DFT results

HgSc2O4 [Fd-3m] by a calculation of effective masses (r2SCAN on HSE06's structure, without spin-orbit coupling) -> ⟨m$_h$*⟩ (r²SCAN) 1.51 m₀, electron density-of-states effective mass 0.29 m₀, electron effective mass in the lightest direction 0.30 m₀, effective electron mass m$_n$* in the direction of largest mass 0.30 m₀, energy separation to the next conduction band at the CBM 2.27 eV, m*$_{DOS}$,h 5.40 m₀
Li$_3$Tm$_5$P$_2$S$_6$ [R3m], temperature: 300 by Boltzmann equation in PET-OMat, on a structure that the potential relaxed and DFT didn't -> average lattice thermal conductivity at 300 K from the Boltzmann transport equation with a machine-learned potential 4.96 W m-1 K-1, κ$_{ph}$ at 300 K along the most thermally conductive direction, from the BTE using a machine learning potential (MLP) 6.52 W m-1 K-1, κ$_L$ along the lowest-κ direction at 300 K (MLIP, BTE) 1.84 W m-1 K-1, ratio of κ$_L$ along the most conductive direction to that along the least conductive at 300 K (Boltzmann transport, ML interatomic potential) 3.54, average isotopically pure lattice thermal conductivity at 300 K (BTE, machine-learning potential) 4.98 W m-1 K-1, average phonon linewidth as a percentage of frequency at 300 K from a BTE calculation with a machine learning potential (MLP) 2.2 %
NaLi$_2$AlAs$_2$ [I$\bar{4}$2d], start: r²SCAN by G0W0@r2SCAN -> minimum direct gap from r²SCAN-based G₀W₀ 2.57 eV, r2SCAN-based G0W0 direct–fundamental gap difference 0.00 eV
Na$_2$NbVN$_4$ [Pc] by r²SCAN -> formation energy -0.9 eV atom⁻¹
AuGa [Pnma] by PBEsol, fully quasi-harmonic -> direction-averaged CLTE (PBEsol, full QHA, T = 300 K) 20.1 10⁻⁶/K
Y$_4$SiAs$_3$ [Pm$\bar{3}$m] by r²SCAN -> mean atomic volume 25 A^3/atom
Zr$_6$OsSb$_2$ [P$\bar{6}$2m] by r²SCAN -> electrical resistivity of a square nanowire 8 nm wide at 300 K (r2SCAN) 78.9 micro-ohm cm
ZnGaGeP3 [Cm] by a calculation of effective masses (r2SCAN on HSE06's structure, without spin-orbit coupling) -> average hole effective mass 0.33 m₀, electron density-of-states effective mass 0.42 m₀, electron effective mass in the lightest direction 0.13 m₀, effective electron mass m$_n$* in the direction of largest mass 0.44 m₀, energy separation to the next conduction band at the CBM 1.07 eV, m*$_{DOS}$,h 0.78 m₀
Na$_2$LiBaH$_4$F [I4/mcm] by r2SCAN+rVV10 -> net magnetization 0.0 μ_B/atom
CdZn$_2$PBr$_3$ [Pm] by r2SCAN+rVV10 -> density 4.52 g/cm3, signed distance to the hull of all other phases (positive above) 23 meV atom⁻¹, E$_{coh}$ per atom 2.54 eV atom⁻¹
CsScHf$_2$O$_6$ [Imm2], temperature: 300, mass of: Cs, mass: 39.0 by Boltzmann equation in r2SCAN, with Cs's mass set to 39 -> r2SCAN Boltzmann-transport lattice thermal conductivity κ$_{lat}$ at 300 K, averaged over x, y and z, with the mass of one element artificially changed 5.04 W m-1 K-1, largest principal value of the r2SCAN BTE lattice thermal conductivity tensor at 300 K with the mass of one element artificially altered 7.54 W m-1 K-1, κ$_{lat}$ along the lowest-conductivity axis (T = 300 K, BTE, r²SCAN, mass of one atomic species changed) 0.77 W m-1 K-1, ratio of κ$_{ph}$ along the most conductive direction to that along the least conductive at 300 K with one element assigned a different mass (Boltzmann transport, r²SCAN meta-GGA) 9.73, κ$_{lat}$ (avg., isotopically pure, 300 K, r2SCAN-BTE, mass of one element modified) 5.05 W m-1 K-1, r²SCAN BTE mode-averaged phonon linewidth normalized by frequency at 300 K with mass substitution on one element 2.0 %
Ni5PtSnTe2 [I4mm] by r²SCAN (remark: the magnetic order is undecided) -> net magnetization 0.0 μ_B/atom